DFT results

1. monoclinic HfO₂, N_O-Ca_Hf pair, charge state +3, at the O site coordinated by 3 Hf at 2.04–2.14 Å: DFT-r2SCAN (remark: such values missed their lab check) O 1s E_B(defective) − E_B(pristine) in the initial-state picture for an atom 3.1 Å from the defect centre 3.15 eV, O 1s E_B(defective) − E_B(pristine) in the initial-state picture for an atom 3.3 Å from the defect centre 1.10 eV, O 1s E_B(defective) − E_B(pristine) in the initial-state picture for an atom 3.7 Å from the defect centre 0.16 eV, O 1s E_B(defective) − E_B(pristine) in the initial-state picture for an atom 3.8 Å from the defect centre 0.04 eV, O 1s E_B(defective) − E_B(pristine) in the initial-state picture for an atom 4.0 Å from the defect centre 0.90 eV, O 1s E_B(defective) − E_B(pristine) in the initial-state picture for an atom 4.7 Å from the defect centre 0.94 eV
2. monoclinic ZrO₂, Ta_Zr-Ge_Zr pair, in the q = +1 charge state: DFT-r2SCAN (remark: such values missed their lab check) O 1s E_B(defective) − E_B(pristine) in the initial-state picture for an atom 1.0 Å from the defect centre 0.65 eV, O 1s E_B(defective) − E_B(pristine) in the initial-state picture for an atom 1.7 Å from the defect centre -0.04 eV, O 1s E_B(defective) − E_B(pristine) in the initial-state picture for an atom 2.4 Å from the defect centre 0.38 eV, O 1s E_B(defective) − E_B(pristine) in the initial-state picture for an atom 2.5 Å from the defect centre 0.59 eV, O 1s E_B(defective) − E_B(pristine) in the initial-state picture for an atom 2.6 Å from the defect centre 0.28 eV, O 1s E_B(defective) − E_B(pristine) in the initial-state picture for an atom 2.9 Å from the defect centre 0.12 eV